First-principles data

ordered Hf₀.₅Zr₀.₅S₃ [Pm, monoclinic] by r2SCAN+rVV10 -> bulk modulus 44 GPa